Calculations on Al$_{3}$InZn [P$\bar{1}$, triclinic] with DFT (LDA) (remark: doubtful: it includes the strain energy of another functional's geometry) yield an alloy formation enthalpy from the C2/m parent compounds Zn$_{2}$Al$_{3}$ and In$_{2}$Al$_{3}$ of 39.36 meV atom⁻¹.
With DFT (LDA), we obtain for Al$_{6}$InZn$_{3}$ [P1, triclinic] (remark: doubtful: it includes the strain energy of another functional's geometry) an alloy formation enthalpy from the C2/m parent compounds Zn$_{2}$Al$_{3}$ and In$_{2}$Al$_{3}$ of 26.36 meV atom⁻¹.